1. film of ZrRu(100) on AlGaN2(010) [wurtzite (10-10)]: r2SCAN+rVV10 (remark: this method failed a lab check: work of separation) work of separation 3.01 J/m²
2. film of Li2O(111) on Ca3AsN(110): r2SCAN+rVV10 work of separation 0.923 J/m², shortest distance across 1.91 Å, interface dipole -0.184 eV
3. film of Mo3B2(201) on BeS(110): r2SCAN+rVV10 (remark: this method failed a lab check: work of separation) work of separation 1.50 J/m²
4. Fm-3m LiBr(100) on P-3m1 CaZn2P2(10-11): r2SCAN+rVV10 work of separation 0.523 J/m², shortest distance across 2.61 Å, interface dipole 0.0348 eV